Compound	Symmetry	Case	Theory	Remark	Result	lab value
hexagonal ordered Ni<sub>2</sub>In<sub>0.5</sub>Ga<sub>0.5</sub>	No. 187	-	LDA	-	volume 12.0 Å³ per atom	-
hexagonal silver arsenide	No. 185	-	LDA	-	density of states within about 0.4 eV of the Fermi level 0.252 states/eV per atom	-
orthorhombic lead dibromide	No. 62	[100] axis strained uniaxially by +1%	rev-vdW-DF2	-	longest distance from Pb to its first shell of neighbours 3.060 Å; mean transverse strain -0.179 %	-
PtPI	-	sheet	PBE	doubtful	electron affinity 3.92 eV	-
orthorhombic ordered Ge<sub>0.25</sub>Si<sub>0.75</sub>C	No. 25	under 2 GPa	rev-vdW-DF2	-	density of states within about 0.2 eV of the Fermi level 0.185 states/eV per atom	-
trigonal Mn<sub>2</sub>NiS<sub>2</sub>Se	No. 156	+2% (11-20) biaxial strain	PBE	-	net magnetic moment 1.25 μB per atom	-
tetragonal ordered Mg<sub>2</sub>Si<sub>0.5</sub>Ge<sub>0.5</sub>	No. 123	[100] axis strained uniaxially by -1.5%	PBE	-	volume 21.5 Å³ per atom	-
KTlBr2	P-3m1	-	optB88-vdW	-	volume 36.2 Å³ per atom	-
rhombohedral Ga<sub>3</sub>NO<sub>3</sub>	No. 166	[11-20] axis strained uniaxially by +1%	HSE06@PBE	-	computed smallest direct gap 2.986 eV	-
SiCO4	C2	-	LDA	doubtful	hole mass (harmonic mean over directions) 5.577 m_e	-
trigonal SrMn<sub>2</sub>As<sub>2</sub>	No. 164	nonmagnetic calculation	PBEsol	-	lattice constant a 3.816 Å; density 6.179 g/cm³; mean distance to the nearest neighbour 2.407 Å	-
monoclinic Ga<sub>5</sub>Al<sub>3</sub>P<sub>4</sub>As<sub>4</sub>	No. 8	-	GFN1-xTB (tight binding)	-	shear modulus (Hill average) 32.20 GPa; Young's modulus (Hill average) 81.57 GPa; Poisson's ratio (Hill average) 0.267; Vickers hardness (empirical estimate) 4.862 GPa; longitudinal speed of sound in a polycrystal 5.067 km/s; transverse speed of sound in a polycrystal 2.858 km/s	-
tetragonal Pb<sub>2</sub>ZrSnO<sub>6</sub>	No. 99	-	HSE06	-	computed band gap 3.47 eV	-
hexagonal tungsten phosphide	No. 187	-	PBE	-	density of states within about 0.2 eV of the Fermi level 0.395 states/eV per atom; mean Fermi velocity 6.646 10⁵ m/s	-
L12 Fe<sub>3</sub>Ge	-	-	BLYP	-	net magnetic moment 1.59 μB per atom	saturation moment per atom 1.65 μB (cubic)
orthorhombic SnSi<sub>3</sub>CGe<sub>3</sub>	No. 25	-	GFN1-xTB (tight binding)	-	volume 20.5 Å³ per atom	-
rhombohedral Li<sub>2</sub>SbNbO<sub>6</sub>	No. 148	[0001] axis strained uniaxially by -0.75%	PBEsol	-	lattice constant a 5.163 Å; lattice constant c 13.63 Å; density 5.139 g/cm³; mean distance to the nearest neighbour 1.971 Å; shortest distance from Li to its first shell of neighbours 1.968 Å; longest distance from Li to its first shell of neighbours 1.968 Å	-
tetragonal CoCuAl<sub>2</sub>	No. 123	under 2 GPa	WC	-	net magnetic moment 0.10 μB per atom	-
monoclinic magnesium metagermanate	No. 15	-	optB88-vdW	-	formation energy -2.36 eV per atom	MgGeO3 (phase not stated): formation enthalpy -1208.3 kJ/mol (298 K)
CrTiHfN3	I4mm	-	SCAN	-	formation energy -1.63 eV per atom	-
monoclinic SnPtS<sub>2</sub>Se<sub>2</sub>	No. 10	-	rev-vdW-DF2	doubtful: the gap is so narrow that the bands may be inverted	hole mass (harmonic mean over directions) 0.261 m_e	-
trigonal ordered AlP<sub>0.5</sub>As<sub>0.5</sub>	No. 156	[0001] axis strained uniaxially by -0.8%	PBEsol	-	lowest optical phonon at the zone centre (negative if imaginary) 81.09 cm⁻¹; mean electronic relative permittivity 8.944	-
HgCdSTe	R3m	at 2 GPa	RPBE	-	volume 31.1 Å³ per atom	-
SiGe3	P-6m2	+2% uniaxial strain along [1-100]	AM05	-	energy relative to the unstrained cell 3.703 meV/atom; uniaxial stress, positive in tension 2.663 GPa	-